First-principles data

| Compound | Space group | Theory | Result |
|---|---|---|---|
| VWO4 | Pc | r²SCAN+U | maximum atomic magnetic moment μ_max 1.51 Bohr magnetons; magnetisation μ0M 0.47 T |
| Mn2Ni3Sb2 | Immm | DFT-r2SCAN | maximum atomic magnetic moment μ_max 3.92 Bohr magnetons; magnetisation μ0M 0.00 T; magnitude of the spin polarization at the Fermi level 0.00 %; ferromagnetic stabilization energy relative to the lowest competing magnetic order -41 meV per magnetic atom |